formula, symmetry, case, functional, remark, result
MgInAl, "I4mm, No. 107", "neutral Al antisite on the Mg site (Al(Mg)), 27-atom host supercell, chemical potentials taken from the elemental phases", r²SCAN, doubtful, formation energy 0.41 eV
MgNi₄P₂, "R-3m, No. 166", -, PET-OMat-S (machine-learned potential), -, elastic constant C44 21.74 GPa; Poisson's ratio (Hill average) 0.362; longitudinal speed of sound in a polycrystal 5.189 km/s; transverse speed of sound in a polycrystal 2.414 km/s; elastic Debye temperature 346.5 K
NbWMo, -, "thin film exposing the (110) face, ~8 Å thick ({10-10} of the parent hexagonal lattice)", HSE, -, work function 3.98 eV
EuFCl, "P4/nmm, No. 129", "(1 0 0) facet, 6.0 Å thick layer", HSE, -, electron affinity 1.41 eV
BaCuSi, "P4/nmm, No. 129", -, GGA-PBEsol, -, density of states within about 0.2 eV of the Fermi level 0.553 states/eV per atom; shear modulus (Hill average) 13.71 GPa; Young's modulus (Hill average) 33.64 GPa; elastic constant C11 89.65 GPa; elastic constant C12 0.70 GPa; elastic constant C13 9.19 GPa
Sr₂Pt₄Ga₃Bi, "C222, No. 21", "Sn dopant on a Ga site (Sn(Ga)) (4-fold site), 1/9 substitution", r²SCAN, -, density of states within about 0.4 eV of the Fermi level 0.401 states/eV per atom
YTaN₂, "P6₃/mmc, No. 194", "(11-20) facet, 7.9 Å thick layer", vdW-DF3-opt1, doubtful: it includes the strain energy of another functional's geometry, surface energy 2.65 J/m²
Ta₅V₄Mo, "Cm, No. 8", -, GGA-PBEsol, -, formation energy -0.01 eV per atom
ZrGeSiN4, I212121, -, DD-r2SCANH, -, calculated widest gap near the Fermi level 4.088 eV; calculated gap between filled and empty levels 4.088 eV
ordered Sr₀.₂₅Ca₀.₇₅Au, "P4/mmm, No. 123", "neutral Ca antisite on the Au site (Ca(Au)), 32-atom supercell", HSE, -, density of states within about 0.4 eV of the Fermi level 0.556 states/eV per atom
SrAl4O7, C2/c, "V substituting for Sr, 1 in 4", HSE, -, lattice constant a 12.91 Å; lattice constant b 8.966 Å; lattice constant c 5.494 Å; mean distance from the doped site to its 7 nearest neighbours 2.568 Å; change in volume per atom -2.769 %
Hf2AlB6, P6/mmm, "(10-10) surface, 18.5 Å film", GGA-PBEsol, -, work function 4.39 eV
MnAl, I41/amd, "(101) surface, 6.6 Å film", r²SCAN, -, magnetic moment 1.66 μB per atom
Au₃In₅Sn, -, "thin film exposing the (010) face, around 14 Å thick, {110} surface in the parent cubic setting, substitutional Al on the outermost In sites", r²SCAN, -, work function 4.42 eV
SrCuO₂, "Cmcm, No. 63", "W dopant on a Cu site (W(Cu)), 1/8 substitution", GGA-PBEsol, -, substitution energy -0.89 eV
BaAuGe, "P-6m2, No. 187", "(11-20) facet, 6.7 Å thick layer", LDA, -, density of states within about 0.2 eV of the Fermi level 0.771 states/eV per atom
MgZrN₂, "Pnma, No. 62", "(0 0 1) facet, 11.1 Å thick layer", r²SCAN, -, surface energy 1.57 J/m²
Zr₅Ir₃, "P6₃/mcm, No. 193", "Ti dopant on a Zr site (Ti(Zr)) (8-fold site), 1/20 substitution", HSE, -, density of states within about 0.4 eV of the Fermi level 0.697 states/eV per atom
Ta₃Pd₂, "I4/mmm, No. 139", -, r2SCAN+SOC, doubtful: it includes the strain energy of another functional's geometry, formation energy -0.31 eV per atom
BaTaSe3, P63/mmc, "Sr substituting for Ba, 1 in 6", BEEF-vdW, -, density of states within about 0.4 eV of the Fermi level 0.425 states/eV per atom
YScTa₂O₈, "C2, No. 5", "N dopant on an O site (N(O)) (site 4 of 4), 1/16 substitution", HSE, doubtful: it includes the strain energy of another functional's geometry, substitution energy 5.48 eV
Mn₂FeNi, "Cm, No. 8", -, MACE-MPA-0 (machine-learned potential), -, volume 10.9 Å³ per atom
Pd5AuAl6, P2/m, "neutral Au-on-Pd antisite (site 2 of 3), 24-atom cell", LDA, -, density of states within about 0.4 eV of the Fermi level 0.250 states/eV per atom
johachidolite CaAlB₃O₇, -, "neutral B vacancy (V(B)) (site 1 of 2), 48-atom host supercell, chemical potentials taken from the elemental phases", r2SCAN+D3(BJ), -, formation energy 11.48 eV